- HfO4Sn (space group P2/c), temperature: 300: Boltzmann equation in r2SCAN lattice thermal conductivity (κ_xx + κ_yy + κ_zz)/3 at 300 K (r2SCAN, BTE) 15.88 W/m-K, minimum over directions of the r2SCAN lattice thermal conductivity (LTC) at 300 K 12.52 W/m-K, lattice thermal conductivity anisotropy κ_max/κ_min at 300 K (r2SCAN) 1.49, mean phonon Γ/ω (r2SCAN, 300 K) 1.1 %, off-diagonal share of the lattice thermal conductivity at 300 K from r2SCAN Boltzmann transport 1.95 %
- LaGaBiSb (space group C2221): r2SCAN+rVV10 E_f -0.8 eV/atom
- O3SiV (space group C2/c), (010) surface: r2SCAN+U specific surface energy 1.4 J m-2
- langasite-type Ge2La3O14SbZn3: HSE06 E_f -2.3 eV/atom
- Ba2Rh2Sn (space group Immm): PBEsol room-temperature resistivity 99 micro-ohm cm
- BeCdP4Si2 (space group I-4): r2SCAN lattice thermal conductivity along the most conductive direction at 300 K (BTE, r2SCAN) 20.56 W/m-K, lattice thermal conductivity enhancement on isotopic purification at 300 K (r2SCAN) 4.58 %
- Ba2NiReO6 (space group Fm-3m): r2SCAN ρ 7.84 g/cc, energy relative to competing phases 30 meV per atom, cohesive energy of the solid 5.65 eV/atom, total DOS at the Fermi energy 0.29 per eV per atom
- MgSTeZn (space group R3m): r2SCAN+rVV10 E_f -1.0 eV/atom
- AgAlCd2S4 (space group Pmn21), temperature: 600, bands: hse06, carriers: electrons, doping: 19: perturbation theory (r2SCAN) electronic dielectric constant supplied to AMSET 5.3
- Cu2GaInTe4 (space group I-4): HSE06 κ_L along the highest-κ_L direction (BTE, HSE06, 300 K) 7.07 W/m-K
- PPtSc (space group Pnma): r2SCAN E_f -1.4 eV/atom
- HfMgO3 (space group R3c): HSE06 calculated minimum direct band gap 6.93 eV, ρ 7.32 g/cc, energy relative to competing phases 29 meV per atom
- Ni2ScSn2Ti (space group P-4m2), spin-orbit: if heavy: the bands' velocities (r2SCAN, with PBEsol's spin-orbit correction) r2SCAN plasma energy including any spin-orbit correction 2.60 eV
- double perovskite Ba2O6SbSm: HSE06 ρ 6.90 g/cc, energy relative to competing phases -75 meV per atom; vs measured: density 6.901 g/cm³
- Hg3BeTe4 (space group P-43m): a fit to the RPA's screening (on r2SCAN's bands) range-separation parameter 1.14 Å⁻¹
- O6PbTa2 (space group C2/c): HSE06 calculated band-gap energy 4.5 eV